Y2SiC2N6 (C2/m) by r2SCAN -> average distance d_avg from C to the 2 nearest atoms 1.230 angstrom, average distance d_avg from Si to the 2 nearest atoms 1.572 angstrom
Be4SiC3N8 (C2) by r2SCAN -> average distance d_avg from C to the 2 nearest atoms 1.229 angstrom, average distance d_avg from Si to the 2 nearest atoms 1.650 angstrom